Calculations on hexagonal TaB₂(101̄1) grown on zinc-blende ZnTe(110) with r²SCAN+rVV10 (remark: this method failed a lab check: work of separation) yield a work of separation (WoS) of 0.920 J/m2.
With r²SCAN+rVV10 with HSE06 band edges, we obtain for the hexagonal LaGa₂(0001)/cubic LaAlO₃(110) interface (remark: this method failed a lab check: a barrier's change between two metals on one substrate) an electron barrier height of 0.415 eV and a hole barrier height of 4.45 eV.
Calculations on hexagonal Ti(101̄0) grown on tetragonal Ba₂ZrO₄(001) with r²SCAN+rVV10 (remark: this method failed a lab check: work of separation) yield a work of separation (WoS) of 1.77 J/m2.
Calculations on Ti₃SnO₈ (space group P2) with r2SCAN yield a shear elastic modulus of 92 GPa and a Young's modulus of 242 GPa.
Calculations on cubic ScPt₃(111) grown on cubic YPt₃(111) with r²SCAN+rVV10 yield a work of separation (WoS) of 4.36 J/m2, a shortest distance across the interface of 2.78 angstrom and a work function of ScPt₃ minus that of YPt₃ of 0.419 eV.
With r²SCAN+rVV10, we obtain for Pnma HfSi(210) on R-3 CaPtF6(10-11) (remark: this method failed a lab check: work of separation) a work of separation (WoS) of 2.17 J/m2.
With HSE06 with r²SCAN's spin-orbit shift, we obtain for Mo0.75W0.25S2 on MoTe2 a computed band gap of MoTe₂ of 1.37 eV and a computed band gap of Mo₀.₇₅W₀.₂₅S₂ of 2.06 eV.
With r²SCAN+rVV10, we obtain for tetragonal Sn(101) grown on marcasite-type NiSb₂(010) a work of separation (WoS) of 1.19 J/m2, a shortest distance across the interface of 2.56 angstrom and a work function of Sn minus that of NiSb₂ of -0.607 eV.
With r2SCAN, we obtain for Ba₂Nb₅O₉ (space group P4/mmm) a total magnetic moment per atom of 0.0 Bohr magnetons per atom.
Calculations on Fm-3m Au(111) on I-43d Th3P4(110), fit 2 with r²SCAN+rVV10 (remark: this method failed a lab check: work of separation) yield a work of separation (WoS) of 1.87 J/m2.
Calculations on Fm-3m Au(100) on P63/mmc CaIn2P2(0001), fit 2 with r²SCAN+rVV10 (remark: this method failed a lab check: work of separation) yield a work of separation (WoS) of 2.35 J/m2.
With r2SCAN, we obtain for Ta3SiN4 (space group Pm-3m) a total magnetic moment per atom of 0.0 Bohr magnetons per atom.
Calculations on R-3m KTbS2(10-11) on P42/mnm SnO2(100) with r²SCAN+rVV10 yield a work of separation (WoS) of 0.763 J/m2, a shortest distance across the interface of 2.32 angstrom and a dipole potential step across the interface of -1.90 eV.
With r²SCAN+rVV10, we obtain for hexagonal V₂AlC(0001) grown on γ′-Cu₃Al(001) a work of separation (WoS) of 4.31 J/m2, a shortest distance across the interface of 2.51 angstrom and a work function of V₂AlC minus that of Cu₃Al of 0.0736 eV.
Calculations on the cubic MgAu(110)/cubic Y₂O₃(110) interface with r²SCAN+rVV10 with HSE06 band edges (remark: this method failed a lab check: a barrier's change between two metals on one substrate) yield an electron barrier height of 1.82 eV and a hole barrier height of 3.86 eV.
With r2SCAN, we obtain for ScNiP (space group Pnma) a B_0 of 158 GPa.
Calculations on P63/mmc C(0001) on Fm-3m Rb2S(111) with r²SCAN+rVV10 yield a shortest distance across the interface of 3.23 angstrom and a dipole potential step across the interface of 1.56 eV.
With r²SCAN+rVV10 with HSE06 band edges, we obtain for P-4m2 HgCdTe2(100) [zincblende (110)] on Pnma Bi2S3(100) a valence band discontinuity ΔE_v (positive if higher in HgCdTe₂) of 1.05 eV and a conduction band discontinuity ΔE_c (positive if higher in HgCdTe₂) of -0.139 eV.
With r2SCAN, we obtain for an AlCr electrode on HfSiO₄ (remark: a learned potential made the glass) a Φ_m,vac (separated metal slab) of 4.21 eV and a work of separation W_sep without relaxation of 1.15 J/m2.
With r²SCAN+rVV10, we obtain for tetragonal CaO₂(001) grown on rhombohedral LiCoO₂(0001) a work of separation (WoS) of 0.871 J/m2, a shortest distance across the interface of 1.89 angstrom and a dipole potential step across the interface of 1.12 eV.
With r²SCAN+rVV10 with HSE06 band edges, we obtain for the tetragonal Sn(110)/tetragonal Si₃Ge(210) [diamond structure (310)] interface (remark: this method failed a lab check: a barrier's change between two metals on one substrate) an electron barrier height of 0.516 eV and a hole barrier height of 0.309 eV.
Calculations on the orthorhombic Bi₂O₂S(110)/orthorhombic ZnSb(001) interface with r²SCAN+rVV10 with HSE06 band edges yield a valence band discontinuity ΔE_v (positive if higher in Bi₂O₂S) of -1.89 eV and a conduction band discontinuity ΔE_c (positive if higher in Bi₂O₂S) of -1.21 eV.
Calculations on P6/mmm NdGa2(0001) on I41/amd ThSiO4(100) with r²SCAN+rVV10 with HSE06 band edges (remark: this method failed a lab check: a barrier's change between two metals on one substrate; 4f levels left out) yield an electron barrier height of 1.20 eV and a hole barrier height of 5.60 eV.
Calculations on the tetragonal Ba₄Sb₂O(101)/β-BaO₂H₂(101̄) interface with r²SCAN+rVV10 with HSE06 band edges yield a valence band discontinuity ΔE_v (positive if higher in Ba₄Sb₂O) of 3.89 eV and a conduction band discontinuity ΔE_c (positive if higher in Ba₄Sb₂O) of -1.64 eV.
With r²SCAN+rVV10, we obtain for monoclinic ScAl₃N₄(010) [wurtzite (11-20)] grown on hexagonal Al₅C₃N(0001) a work of separation (WoS) of 1.49 J/m2, a shortest distance across the interface of 1.90 angstrom and a dipole potential step across the interface of 0.126 eV.
Calculations on Pm-3m CsPbF3(110) on Fd-3m Si(110) with r²SCAN+rVV10 with HSE06 band edges yield a valence band discontinuity ΔE_v (positive if higher in CsPbF₃) of -1.01 eV and a conduction band discontinuity ΔE_c (positive if higher in CsPbF₃) of 0.632 eV.
With r²SCAN+rVV10, we obtain for hexagonal Mg(0001) grown on anti-Ruddlesden–Popper Ca₄Bi₂O(001) a shortest distance across the interface of 3.07 angstrom and a dipole potential step across the interface of 0.852 eV.
With r²SCAN+rVV10 with HSE06 band edges, we obtain for F-43m AlAs(110) on F-43m GaAs(110) a valence band discontinuity ΔE_v (positive if higher in AlAs) of -0.644 eV and a conduction band discontinuity ΔE_c (positive if higher in AlAs) of 0.0298 eV. Experiment gives the interface of GaAs with AlAs a valence band offset of 0.5 eV (GaAs's edge is the higher) and a conduction band offset of 0.29 eV (AlAs's edge is the higher, 300 K).
With r²SCAN+rVV10, we obtain for cubic TiNiSn(110) grown on cubic CdS(110) a work of separation (WoS) of 2.12 J/m2, a shortest distance across the interface of 2.23 angstrom and a dipole potential step across the interface of -0.285 eV.
Calculations on the CrB-type NiB(010)/trigonal Te(101̄0) interface with r²SCAN+rVV10 with HSE06 band edges (remark: this method failed a lab check: a barrier's change between two metals on one substrate) yield an electron barrier height of 0.212 eV and a hole barrier height of 0.199 eV.
Calculations on the fcc Cu(100)/tetragonal ZnSnP₂(100) interface with r²SCAN+rVV10 with HSE06 band edges (remark: this method failed a lab check: a barrier's change between two metals on one substrate) yield an electron barrier height of 1.08 eV and a hole barrier height of 0.636 eV.
With r²SCAN+rVV10 with HSE06 band edges, we obtain for the cubic GeTe(111)/InSe(0001) [P6₃/mmc] interface a valence band discontinuity ΔE_v (positive if higher in GeTe) of 1.27 eV and a conduction band discontinuity ΔE_c (positive if higher in GeTe) of 0.426 eV.